Simulation summary

nitrogen on the oxygen site near the interface of a-Al$_{2}$O$_{3}$ on a-InGaZnO$_{4}$ (d = 0.6 Å from interface 2 into a-InGaZnO$_{4}$, first shell 1 Al / 1 Ga / 1 In) was studied in HSE06 hybrid DFT (remark: one site in one model; the glass itself may hold the carrier; not converged with the cell's size; this method missed its lab check), where its (+1/0) charge transition level above the a-InGaZnO$_{4}$ VBM equals 2.15 eV, its trap depth below the conduction band of amorphous InGaZnO$_{4}$, +1/0 transition equals 0.47 eV, its (+1/0) charge transition level above the a-Al$_{2}$O$_{3}$ VBM equals 2.02 eV and its trap depth below the conduction band of amorphous Al$_{2}$O$_{3}$, +1/0 transition equals 3.41 eV.